First-principles data

Q: What does r2SCAN+rVV10 give for Fm-3m Ag(111) on I4/m Ga2Te5(121), fit 2 (remark: this method failed a lab check: work of separation)?
A: The ideal work of separation (W_sep) is 1.09 J m-2.

Task: estimate the r2SCAN+rVV10 result for tetragonal BaZrN2(001) on tetragonal BaTiO3(100).
Answer: ideal work of separation (W_sep) 3.08 J m-2, minimum atom–atom distance between film and substrate 2.06 Å and interface dipole Δ -4.36 eV

Q: What does r2SCAN+rVV10 give for Fm-3m Cu(110) on Fd-3m Gd2Ti2O7(110), fit 2 (remark: this method failed a lab check: work of separation)?
A: The ideal work of separation (W_sep) is 1.03 J m-2.

Task: estimate the r2SCAN+rVV10 result for cubic GeTe(100) on orthorhombic Pb2OClF(010).
Answer: ideal work of separation (W_sep) 0.355 J m-2, minimum atom–atom distance between film and substrate 2.77 Å and interface dipole Δ -0.243 eV

Q: What does r2SCAN+rVV10 give for cubic BeSe(111)A on cubic Ge(111), coincidence cell 4?
A: The ideal work of separation (W_sep) is 1.00 J m-2, the minimum atom–atom distance between film and substrate is 2.34 Å and the interface dipole Δ is -1.32 eV.

Task: estimate the r2SCAN+rVV10 result for I4/mmm In(110) on I4/m Ti5Te4(110).
Answer: ideal work of separation (W_sep) 0.656 J m-2, minimum atom–atom distance between film and substrate 2.97 Å and ΔΦ (In relative to Ti5Te4) 0.225 eV

Q: What does r2SCAN+rVV10 give for cubic GaAs(111)B on rhombohedral TlBiTe2(0001)?
A: The ideal work of separation (W_sep) is 0.596 J m-2, the minimum atom–atom distance between film and substrate is 2.68 Å and the interface dipole Δ is 0.866 eV.

Q: What does r2SCAN+rVV10 give for orthorhombic Mo2C(111) on bcc W(110)?
A: The ideal work of separation (W_sep) is 4.99 J m-2, the minimum atom–atom distance between film and substrate is 2.22 Å and the ΔΦ (Mo2C relative to W) is -0.859 eV.

Task: estimate the r2SCAN+rVV10 result for monoclinic La2Si2O7(001) on rhombohedral CaCN2(01-12).
Answer: ideal work of separation (W_sep) 0.767 J m-2, minimum atom–atom distance between film and substrate 2.26 Å and interface dipole Δ 0.102 eV

Task: estimate the r2SCAN+rVV10 result for Fm-3m YSb(100) on Im-3m W(110), fit 2.
Answer: ideal work of separation (W_sep) 2.50 J m-2, minimum atom–atom distance between film and substrate 2.70 Å and ΔΦ (YSb relative to W) -0.880 eV

Task: estimate the r2SCAN+rVV10 result for hexagonal TaB2(0001) on orthorhombic RuGa2(001) (remark: this method failed a lab check: work of separation).
Answer: ideal work of separation (W_sep) 4.64 J m-2

Q: What does r2SCAN+rVV10 give for SnSe(010) (Cmcm) on hexagonal SrIn2P2(0001), coincidence cell 2?
A: The ideal work of separation (W_sep) is 0.860 J m-2, the minimum atom–atom distance between film and substrate is 2.66 Å and the interface dipole Δ is -0.496 eV.

Q: What does r2SCAN+rVV10 give for C15 YRh2(110) on rhombohedral Ga7Te10(01-12) (remark: this method failed a lab check: work of separation)?
A: The ideal work of separation (W_sep) is 2.32 J m-2.

Q: What does r2SCAN+rVV10 give for I4/mmm Tb2O2Te(101) on Pmc21 AlInN2(010) [wurtzite (10-10)]?
A: The ideal work of separation (W_sep) is 1.30 J m-2, the minimum atom–atom distance between film and substrate is 2.20 Å and the interface dipole Δ is -1.64 eV.

Task: estimate the r2SCAN+rVV10 result for cubic PbSe(111) on hexagonal MoS2(0001).
Answer: ideal work of separation (W_sep) 0.282 J m-2, minimum atom–atom distance between film and substrate 3.23 Å and interface dipole Δ -0.696 eV

Task: estimate the r2SCAN+rVV10 result for Cmc21 K2Se3(100) on R-3 ZnTiO3(10-14).
Answer: ideal work of separation (W_sep) 0.685 J m-2, minimum atom–atom distance between film and substrate 2.44 Å and interface dipole Δ -0.457 eV

Task: estimate the r2SCAN+rVV10 result for tetragonal BaTiO3(110) on orthorhombic ScAlN2(010) [wurtzite (10-10)], coincidence cell 2.
Answer: ideal work of separation (W_sep) 1.51 J m-2, minimum atom–atom distance between film and substrate 2.23 Å and interface dipole Δ 0.0138 eV

Task: estimate the r2SCAN+rVV10 result for Im-3m Mo(111) on Fm-3m Ca(111).
Answer: ideal work of separation (W_sep) 2.27 J m-2, minimum atom–atom distance between film and substrate 2.85 Å and ΔΦ (Mo relative to Ca) 0.867 eV

Task: estimate the r2SCAN+rVV10 result for hexagonal WS2(0001) on monoclinic ScAl3N4(010) [wurtzite (11-20)].
Answer: ideal work of separation (W_sep) 0.421 J m-2, minimum atom–atom distance between film and substrate 2.94 Å and interface dipole Δ 0.118 eV

Q: What does r2SCAN+rVV10 give for trigonal CaMg2Sb2(0001) on rhombohedral Sb2Te2Se(0001), coincidence cell 2?
A: The ideal work of separation (W_sep) is 0.390 J m-2, the minimum atom–atom distance between film and substrate is 3.07 Å and the interface dipole Δ is -0.0176 eV.

Task: estimate the r2SCAN+rVV10 result for palmierite-type Sr3V2O8(01-12) on perovskite GdGaO3(001).
Answer: ideal work of separation (W_sep) 1.66 J m-2, minimum atom–atom distance between film and substrate 2.29 Å and interface dipole Δ -1.09 eV

Q: What does r2SCAN+rVV10 give for rhombohedral CsICl2(01-12) on hexagonal MoTe2(0001)?
A: The ideal work of separation (W_sep) is 0.182 J m-2, the minimum atom–atom distance between film and substrate is 3.57 Å and the interface dipole Δ is 0.0676 eV.

Task: estimate the r2SCAN+rVV10 result for layered antiperovskite Na4OI2(001) on tetragonal AuI(001).
Answer: ideal work of separation (W_sep) 0.163 J m-2, minimum atom–atom distance between film and substrate 3.68 Å and interface dipole Δ -0.0380 eV

Task: estimate the r2SCAN+rVV10 result for a Ru(0001)/MoC(10−11) stack.
Answer: separation work 4.61 J m-2, work of adhesion (capped at twice the metal surface energy) 4.61 J m-2, contact angle θ 65.0 degrees and equilibrium interfacial distance d0 2.08 Å